{"compound": "bare m-HfO2(-111) surface", "system": "etch step *HfBr + HBr(g) → *HfBr-Br + H (on 1 O) (HBr splitting its H-Br bond; once the site has reacted with 1 HBr), 1.31 nm² cell", "method": "ωB97M-V//r²SCAN+rVV10", "remark": "not checked against measurements; the product isn't quite the equation's; the saddle may be that of another motion", "reverse activation energy from an intermediate [eV]": 0.68}
{"compound": "amorphous In-Ga-Zn oxide (In:Ga:Zn = 2:2:1)", "system": "O atom (bonded to 3 In and 1 Ga at 1.94 to 2.34 Å), defect-free, quenched sample 7", "method": "HSE06 on r²SCAN geometries", "remark": "such values missed their lab check; a learned potential made the glass", "C_Q(¹⁷O) [MHz]": -2.86}
{"compound": "Mo", "space_group": "Im-3m", "system": "B on a lattice site", "method": "r²SCAN + defect scattering theory", "dilute-limit defect resistivity per at.% [μΩ cm per at.%]": 6.65}
{"compound": "Si(100)-(2×1), with one Cl on each dimer atom", "system": "reaction PH3 → PH2* + H* (opening one of the surface's Si-Si bonds), 1.18 nm² cell, gas at 10 Pa", "method": "transition-state theory on r²SCAN+rVV10", "remark": "this method missed its lab check on sticking probabilities; with estimated vibrations", "log₁₀ of the Arrhenius prefactor for the surface reaction starting from the adsorbed state, in s⁻¹, at 250 °C": 10.0, "log10 of the rate constant from the adsorbed state in s⁻¹ at 250 °C": -6.8}